Simulation summary

Within transition-state theory on optB88-vdW//r2SCAN+rVV10, the reaction O-H* + Ru(PhEt)(Et-chd) → O-Ru(PhEt)(Et-chd·H)* (Ru(PhEt)(Et-chd) = (1-ethyl-1,4-cyclohexadiene)(ethylbenzene)ruthenium) at a full inhibitor layer of acetic acid (bound by AcOH + OH* → C2H3O2* + H2O; 0.7 per nm²) on methylated amorphous SiO2 with 2.8 Si-CH3/nm² and 1.4 OH/nm² (model of SiOCH) (1.45 nm² surface unit cell, gas-phase pressure of 10 Pa) (remark: not checked against measurements; crowded by its periodic images; one patch of a glass that a learned potential made; the slab may have a lower form; with estimated vibrations) is found to have an Arrhenius activation energy Ea with the adsorbed state as initial state, T = 250 °C of 1.80 eV, a log10 k_fwd (k_fwd in s⁻¹, adsorbed reactant) at 250 °C of -4.7 and a log10 of the forward rate per site in s⁻¹ at 250 °C, ignoring the reverse reaction of -10.4.
An O atom (bonded to 1 In and 2 Ga; 1.98 Å from the defect) at interstitial H (charge -1; as a hydroxyl; nearest metals In at 2.6 Å, In at 2.7 Å, Ga at 2.8 Å, In at 2.8 Å and In at 3.0 Å) in amorphous InGaZnO4 generated with a cooling rate of 270 K/ps was studied in DFT (r2SCAN) (remark: such values missed their lab check; a learned potential made the glass; metals trap two of the electrons, and in HSE06 such forms are almost never as stable as charge +1; includes a lasting rearrangement of the glass; the sign means little, as η is near 1), where its ¹⁷O quadrupolar coupling constant C_Q equals 4.07 MHz and its asymmetry ηQ of the quadrupole coupling tensor equals 0.98.
Within DFT-PBEsol, S_i migration in ferroelectric orthorhombic HfO2 (path: the lowest for long-range travel along one line, charge +2) (remark: a rival form or path lies close; not checked against measurements) is found to have a ΔP_min, lowest principal value of the transition-state elastic dipole tensor less the orientational average of the ground-state one (P > 0 for expansion) of -5.6 eV, a ΔP2 (ΔP1 ≤ ΔP2 ≤ ΔP3), principal values of the saddle-point elastic dipole minus the orientation-averaged ground-state dipole, positive = expansive of 3.1 eV and a largest eigenvalue of ΔPij = Pij(saddle) − ⟨Pij(ground state)⟩ averaged over orientations (positive for lattice expansion) of 17.4 eV.
CH2OH/Ru(0001) with 1.9 EtCp nm⁻² preadsorbed (1.59 nm² of surface per periodic cell) was studied in r2SCAN+rVV10//rev-vdW-DF2 (remark: the same calculation in rev-vdW-DF2 missed its lab check on clean surfaces; the clean surface's cell may differ in width), where its adsorption energy penalty vs. the clean surface (positive = weaker binding) equals 0.14 eV.
Within DFT (r2SCAN), an O atom (neighbours Ga at 1.84 Å (which has 4 O), Ga at 1.90 Å (5 O), Ga at 1.94 Å (3 O); 2.7 Å from the defect) at an O vacancy (charge +1; the missing O was bonded to 3 Ga; nearest metals Ga at 1.9 Å, Ga at 2.2 Å, Ga at 2.6 Å, Ga at 2.7 Å and Ga at 2.9 Å) in amorphous-phase Ga2O3 (remark: not checked against measurements; a learned potential made the glass; this form is never the stable one in HSE06) is found to have a ¹⁷O a_iso of -131 MHz, a ¹⁷O hyperfine tensor eigenvalue closest to zero of -121 MHz, an intermediate-magnitude ¹⁷O A-tensor principal component of -121 MHz and a principal ¹⁷O hyperfine coupling constant of largest magnitude of -151 MHz.
The band of the rock of CH3 bonded to Si (the 2nd highest in wavenumber of 3 such; 2 modes per cell) at the reacting site after the step O-H* + SiMe3(NMe2) → O-SiMe3* + HNMe2 on hydroxylated α-Al2O3(0001), with 15.3 bridging OH per nm² (1.4 nm² cell) was studied in r2SCAN+rVV10 (remark: such values missed their lab check in r2SCAN+rVV10; the product may have lower forms), where its intensity-weighted harmonic frequency ΣI_iω_i/ΣI_i equals 757 1/cm.
Within r2SCAN with semicore states, an O atom (bonded to 1 In and 2 Ga at 1.82 to 2.17 Å) in amorphous 3:1:2 indium-gallium-zinc oxide (defect-free, melt-quenched sample 5) (remark: such values missed their lab check; a learned potential made the glass) is found to have a ¹⁷O quadrupolar coupling constant C_Q of 5.22 MHz.
The reaction GeH4(g) + H* → GeH3* + H2(g) (exchange with a surface group; the molecule's Ge atom gives one of its own H atoms to the leaving group, and takes the surface's) at a surface Si atom on (110) face of silicon capped with hydrogen atoms (cell cross-section 1.25 nm² parallel to the surface) was studied in HSE06-D3(BJ)//r2SCAN+rVV10 (remark: not checked against measurements), where its adsorption energy before reaction, E(adsorbed) − E(separated) equals -0.22 eV, its net reaction energy including product desorption, from separated reactants to separated products equals -0.33 eV, its reaction energy from separated reactants to adsorbed products, before desorption equals -0.38 eV and its product desorption energy equals 0.05 eV.